First-principles data

According to rev-vdW-DF2, an ordered monolayer of the phosphonic acid C6H7O3P (R-PO(OH)2 → RPO3H* + ½ H2, R = phenyl) on bare (111)-oriented aluminum surface (remark: not checked against measurements; a thicker slab binds a little more weakly; a small difference, which magnifies errors) has a reaction energy per added molecule (on going from 3.63 to 4.15 per nm², negative if favourable) of -2.5 eV and a reaction energy per added molecule (on going from 4.15 to 4.84 per nm², negative if favourable) of -2.7 eV.

At the optB88-vdW on rev-vdW-DF2 geometries level, an ordered monolayer of the carboxylic acid C9H18O2 (R-COOH → RCOO* + ½ H2, R = octyl) on bare WC(0001), ending in W (remark: not checked against measurements; a small difference, which magnifies errors; at one density or more, a carboxylate has bent over, and binds through its carbon too) shows a reaction energy per added molecule (on going from 3.90 to 4.55 per nm², negative if favourable) of -3.2 eV and a reaction energy per added molecule (on going from 4.55 to 5.47 per nm², negative if favourable) of -3.9 eV.

According to r2SCAN+rVV10 on rev-vdW-DF2 geometries, an ordered monolayer of the thiol C11H22S (R-SH → RS* + ½ H2, R = undec-10-enyl) on bare (111)-oriented silver surface (remark: not checked against measurements; without the metal adatoms that real thiolates bind; a small difference, which magnifies errors) has a reaction energy per added molecule (on going from 3.97 to 4.63 per nm², negative if favourable) of -1.7 eV and a reaction energy per added molecule (on going from 4.63 to 5.56 per nm², negative if favourable) of -1.1 eV.

At the rev-vdW-DF2 level, an ordered monolayer of the alcohol C10H5F17O (R-OH → RO* + ½ H2, R = 1H,1H,2H,2H-perfluorodecyl) on uncoated RuAl(110) substrate (remark: not checked against measurements; r2SCAN+rVV10's magnetism here may be an artefact; a small difference, which magnifies errors) shows a reaction energy per added molecule (on going from 2.28 to 2.66 per nm², negative if favourable) of -1.7 eV and a reaction energy per added molecule (on going from 2.66 to 3.19 per nm², negative if favourable) of -1.9 eV.